DFT results

Compound & Symmetry & Theory & Result \\
\hline
PtGeTe & P213 & DFT (r2SCAN) & elastic constant (C11) 249 GPa; elastic constant (C12) 57.3 GPa; elastic constant (C44) 62.4 GPa \\
MgPtF₆ & R3̄, #148 & DFT (r2SCAN) & mean Bader charge (Mg) 1.81 e; mean Bader charge (Pt) 2.10 e; mean Bader charge (F) -0.65 e \\
Tl₄CeBi₃Se₈ & R3̄m, #166 & r2SCAN+rVV10 & formation energy -0.77 eV/atom \\
HgPoCl & C2/m, #12 & r2SCAN+rVV10 & electron mass (along b) 0.056 m_e; electron mass (along [101]) 0.28 m_e; electron mass (at 26° from c) 0.38 m_e \\